First-principles data

When trigonal Si36B2C33O (space group P31m) is calculated with HSE06, the calculated band gap is 1.65 eV.
When orthorhombic Rb2Te3 (space group Immm) is calculated with r2SCAN+rVV10, the ΔHf is -0.87 eV per atom.